DFT results

bare ($\bar{1}$11) surface of monoclinic HfO$_2$, F atom (bonded to C, and to Hf of the surface; one of 2 alike) of intact adsorbed octafluorocyclobutane, surface coverage 0.76 nm⁻² | r2SCAN on r2SCAN+rVV10 geometries | ground-state Bader charge of F -0.67 e | final-state Bader charge of F, including the core-hole charge 0.04 e | screening electrons gained by the adsorbate with the core hole (Bader count, which overstates charge transfer) 0.08 | max–min spread in initial-state F 1s chemical shifts among like atoms 0.18 eV
monoclinic ZrO$_2$($\bar{1}$11), hydroxylated (4.5 bridging OH per nm²), reaction [C5H7O2]* + Ru(tmm)(CO)3 → [C5H7O2]Ru(tmm)(CO)2* + CO (Ru(tmm)(CO)3 = tricarbonyl(trimethylenemethane)ruthenium) at a full inhibitor layer of acetylacetone (enol) (bound by Hacac + OH* → C5H7O2* + H2O; 3.0 per nm²), less one molecule per cell,, A = 1.33 nm² per cell | rev-vdW-DF2//r2SCAN+rVV10 (remark: not checked against measurements; the reference layer relaxed to a lower form) | reaction energy to the adsorbed products, relative to the separated reactants 1.44 eV | E(separated products) − E(separated reactants) 1.29 eV
amorphous In-Zn oxide (In:Zn = 2:1), O atom (neighbours Zn at 2.00 Å (which has 4 O), Zn at 2.01 Å (4 O), In at 2.15 Å (6 O), Zn at 2.20 Å (5 O)), defect-free, quenched sample 2 | HSE06 ΔSCF on r2SCAN geometries (remark: not checked against measurements; a learned potential made the glass) | ΔBE(O 1s) relative to the O mean in the defect-free film -0.09 eV
adsorbate-free rutile-type SnO$_2$(110), ligand transfer O* + SOCl2 → O-SOCl* + Cl*, which hands Cl to a top Sn atom (originally bonded to 5 O), surface area of 1.29 nm² per cell | RPBE//r2SCAN+rVV10 (remark: not checked against measurements; a barrierless path may exist; a lower path may exist; sensitive to the slab's thickness) | activation energy from the adsorbed state 0.13 eV | TS energy relative to separated reactants 0.13 eV | E$_a$,rev 1.29 eV
β-ZrF4(100), reaction Zr* + 4 F* + 3 SiCl4(g) → Zr vacancy + ZrFCl3(g) + 3 SiFCl3(g) at a top Zr atom (originally bonded to 6 F), 1.54 nm² cell | HSE06-D3(BJ)//r2SCAN+rVV10 (remark: r2SCAN+rVV10 missed its lab check on which materials etch) | total reaction energy per atom removed 2.23 eV
amorphous 1:1:4 indium-gallium-zinc oxide, H atom (neighbours Zn at 1.57 Å (which has 3 O), In at 1.95 Å (4 O); nearest O at 2.34 and 2.54 Å) at an O vacancy holding one H (charge 0; as H on metal; the missing O was bonded to 2 In and 2 Zn; nearest metals In at 1.9 Å, In at 2.2 Å, Zn at 2.3 Å, Zn at 2.5 Å and In at 3.5 Å) | DFT-r2SCAN (remark: not checked against measurements; a learned potential made the glass; it may ionize in a larger cell; this form is never the stable one in HSE06) | isotropic hyperfine coupling a$_{iso}$(¹H) 6.3 MHz | principal ¹H hyperfine coupling constant of least magnitude 4.9 MHz | A$_{mid}$(¹H) (hyperfine principal value of intermediate magnitude) 5.6 MHz | A$_{max}$(¹H) (hyperfine principal value of largest magnitude) 8.5 MHz
aqueous cleavage of the Ge-S bond of Ge(OH)3-SGeH3 (a cluster model of sulfur-passivated germanium) by HCl, 3 more explicit waters, c(etchant) = 1 mol/L, etchant preassembled, direct reaction with no adduct, alternative to the lowest route found | PBE0-D3(BJ)/SMD//B3LYP-D4 (remark: this method missed its lab check) | Gibbs free energy barrier at 25 °C (largest rise from the reactants or any preceding minimum) 75.7 kJ mol⁻¹
the reaction CH3NH2* → CH3* + NH2* on Al-terminated Al3Ta(110) | rev-vdW-DF2 (remark: not checked against measurements) | reaction energy E$_{rxn}$, non-interacting separate adsorbates -0.82 eV
N at the Σ7 (321)[-111] symmetric tilt grain boundary in bcc Mo, interstitial, 2.69 solute atoms per nm² | DFT-r2SCAN | nearest-neighbour N–Mo spacing (minimum) 2.06 Å | Bader partial charge on the N solute -1.56 e | extra boundary-normal displacement of the grains compared with the clean boundary (positive = expansion) 0.13 Å
hydroxylated wurtzite ZnO(0001), with 5.6 bridging OH per nm², Zn atom (in C2H5Zn; bonded to C, and to 2 O of the surface) of the adsorbed product of the step O-H* + ZnEt2 → O-ZnEt* + C2H6, coverage 0.92 per nm² | r2SCAN ΔSCF on r2SCAN+rVV10 geometries (remark: its lab check passed, but had no case like this; the slab has an unscreened polarization field; the slab's own field lowers the top's lines by roughly 0.2 eV against the substrate's; the product may have lower forms) | Zn 2p3/2 CLS relative to the substrate component 0.73 eV | Zn 2p3/2 XPS shift due to initial-state effects, measured from the substrate's own peak 0.92 eV
amorphous 4:1:1 indium-gallium-zinc oxide, In atom (bonded to 6 O; 2.53 Å from the defect) at interstitial H (charge +1; as a hydroxyl; nearest metals Ga at 2.5 Å, In at 2.5 Å, In at 2.5 Å, Zn at 2.7 Å and In at 3.3 Å) | DFT-r2SCAN (remark: not checked against measurements; a learned potential made the glass; without the cell's charged background, about 0.2 eV higher per unit of positive charge; with the core hole its sign may differ) | initial-state contribution to the In 1s binding energy shift from the average over In atoms in the defect-free film 0.28 eV | initial-state In 1s core-level binding energy shift relative to the same atom in the defect-free structure 0.33 eV
Si(NH$_2$)$_2$(OH)-N(SiH$_3$)$_2$ + H2O reaction in aqueous solution (Si–N cleavage, silicon nitride cluster model), in neat water with 3 additional explicit waters, associative route | r2SCAN-D4/SMD//B3LYP-D4 (remark: this method missed its lab check; probably overstates the barrier, as another protonated group would leave first; ωB97M-V's Si-N barriers are far below those from measured etch rates) | largest free energy barrier at 25 °C measured from the reactants or any preceding on- or off-pathway minimum 67.7 kJ mol⁻¹ | log10 of the per-bond transition state theory rate in s⁻¹ at 25 °C in pure H2O 0.9